Within transition-state theory on rev-vdW-DF2//r2SCAN+rVV10 (no better than guessing on published processes), the initial uptake of bis(ethylcyclopentadienyl)ruthenium after the inhibitor (dimethylamino)trimethylsilane (100 Pa; a full layer wherever it stays) on bare Ru(0001) versus α-cristobalite SiO2(101) with 4.9 single silanols per nm² (precursor at 10 Pa) (remark: this method missed its lab check on sticking probabilities; first steps on ideal surfaces, not a film's selectivity; this approach missed its lab check on selectivity; uptake on Ru(0001) is rough; uptake on hydroxylated cristobalite may be too high) is found to have a log10 of the uptake rate on Ru(0001) over that on hydroxylated cristobalite (150 °C) of 40.4, a log10 of the uptake rate on Ru(0001) over that on hydroxylated cristobalite (250 °C) of 32.9 and a log10 of the uptake rate on Ru(0001) over that on hydroxylated cristobalite (350 °C) of 27.8.